According to r²SCAN+rVV10, the reaction PH3(g) → PH2* + H* (dissociative adsorption; PH2 goes to the Ga atom and H to the Sb atom) at two bonded surface atoms (bare Ga and bare Sb) on bare GaSb(110) (1.58 nm² cell) has a P-Ga internuclear distance across the new bond in the optimized product structure of 2.33 Å and a H-Sb internuclear distance across the new bond in the optimized product structure of 1.77 Å.
According to r²SCAN with a full core hole, an O atom (of a hydroxyl; neighbours Ga at 1.91 Å (which has 5 O), Zn at 2.07 Å (5 O); H at 0.971 Å; 0.97 Å from the defect) at interstitial H (charge +1; as a hydroxyl; nearest metals Ga at 2.3 Å, Ga at 2.4 Å, Zn at 2.5 Å, Zn at 2.9 Å and Ga at 3.1 Å) in amorphous multicomponent oxide with In, Ga and Zn cations in a mole ratio of 1:3:2 (1 eV broadening, energy scale calibrated to ZnO's measured peak) (remark: not checked against measurements; a learned potential made the glass; includes a lasting rearrangement of the glass) has a peak absorption cross section at the oxygen K edge (1st peak out of 3) of 1.60 Mb, an O K-edge absorption cross section at the 2nd of 3 peaks of 0.85 Mb and a peak absorption cross section σ_peak at the oxygen K edge (3rd peak out of 3) of 0.82 Mb.